Calculated properties

Ti2SnSr3O9 (P-3m1)
functional: rigid-ion Morse (force field)
Hill shear modulus: 93.83 GPa
Young's modulus (Voigt–Reuss–Hill average): 236.4 GPa
stiffness matrix element C11: 299.1 GPa
stiffness matrix element C12: 102.7 GPa
stiffness matrix element C13: 89.59 GPa
stiffness matrix element C33: 312.2 GPa

cubic SnSrO3 (Pm-3m)
functional: PBE
remark: without LO-TO splitting
highest phonon wavenumber at q = 0 (without LO–TO splitting): 633 cm-1

ZrBa2Te4 (I4/mmm)
functional: LDA
remark: doubtful
density of states N(E) averaged over approximately EF ± 0.2 eV: 0.119 states/eV per atom

ordered ReS1.5Se0.5 (P3m1)
functional: PBE+D3(BJ)
stiffness matrix element C33: 73.41 GPa
stiffness matrix element C44: 23.10 GPa
Poisson's ratio νH in the Hill approximation: 0.248

CuPt-ordered In0.5Ga0.5Sb
functional: revPBE+D3(BJ)
remark: doubtful: it includes the strain energy of another functional's geometry
relative energy E_rel (reference: R-3m structure): -30.07 meV/atom

TaBiPb2O6 (P4/mmm)
functional: r2SCAN
ρ: 9.832 g/cc
average nearest-neighbor distance: 2.226 Å
a-axis length: 4.230 Å
c: 8.496 Å
average nearest-neighbor distance at the 12-coordinate Pb site: 2.999 Å

trigonal Te, under biaxial strain of +2.4% in the (0001) plane
functional: PET-OMAD-S+D3(BJ) (machine-learned potential)
remark: doubtful: it relaxed to a cell whose proportions differ from the given one's by over 8%
lowest zone-center optical phonon frequency (negative if imaginary): 60.11 cm-1

KBr (Fm-3m), constrained to the KCl lattice
functional: WC
hole effective mass mh* harmonically averaged over directions: 1.048 m0

ZrMoPt4Si6 (Pm), +1.5% uniaxial strain along [001]
functional: PET-OMat-S (machine-learned potential)
volume: 15.8 Å³ per atom

Si2CGe (P-4m2), +2% uniaxial strain along [110], other dimensions held
functional: r2SCAN
average nearest-neighbor distance: 2.123 Å
smallest first-neighbour distance of germanium: 2.302 Å
d_max from Ge to its first coordination shell: 2.315 Å

LiMgBi (P4/nmm)
functional: PBE
density of states N(E) averaged over approximately EF ± 0.2 eV: 0.213 states/eV per atom

Ba2LaVO6 (C2/m)
functional: HSE06
calculated direct gap Eg,dir: 2.991 eV

BiNiO2S (Pmm2)
functional: rev-vdW-DF2
volume: 13.7 Å³ per atom

SnNi3PbS2 (R-3m), under biaxial strain of +2.4% in the (0001) plane
functional: LDA
density of states N(E) averaged over approximately EF ± 0.2 eV: 0.502 states/eV per atom

CuPt (P4/mmm), under 6 GPa
functional: PBE
lowest zone-center optical phonon frequency (negative if imaginary): 155.1 cm-1

NaCoF4 (Cmmm), -0.5% biaxial strain in the (001) plane
functional: PBEsol
d_max from F to its first coordination shell: 2.008 Å
εzz (z normal to the (001) plane): 0.277 %

WHf2SiO8 (P2)
functional: MS2
density of states N(E) averaged over approximately EF ± 0.4 eV: 0.415 states/eV per atom

B2 ZnEr (Pm-3m)
functional: PBE
remark: not the ground state
net spin moment: 1.20 μB/atom

Cd6S5Se (P3m1)
functional: PET-MAD-S 1.6+D3(BJ) (machine-learned potential)
remark: without LO-TO splitting
highest phonon wavenumber at q = 0 (without LO–TO splitting): 303 cm-1

ordered HgS0.5Se0.5 (P3m1), constrained to the Cd2SSe lattice
functional: r2SCAN
average nearest-neighbor distance: 2.576 Å
average nearest-neighbor distance at the 4-coordinate Hg site: 2.604 Å

Ga2AsBi (P-4m2)
functional: LDA (VWN)
density of states N(E) averaged over approximately EF ± 0.2 eV: 0.426 states/eV per atom
average electron speed at the Fermi level: 9.497 10⁵ m/s

Ga4P3Sb (Amm2)
functional: PBEsol
remark: doubtful: it includes the strain energy of another functional's geometry
E_f: -0.26 eV/atom

ordered In0.5Ga0.5Se (P-6m2), +1.6% equibiaxial strain in (0001), other strain components zero
functional: GLLB-SC
CBM effective mass: 0.12 m0

BiFeO3 (P4mm), +1.6% biaxial strain in the (001) plane, other dimensions held
functional: rev-vdW-DF2
largest local spin magnetic moment μ_spin: 3.694 μ_B
E_strain: 5.055 meV/atom
average in-plane stress (tensile positive): 4.098 GPa
observed: unstrained BiFeO3 (R3c): ordered moment 3.8 μB (for Fe, approximate)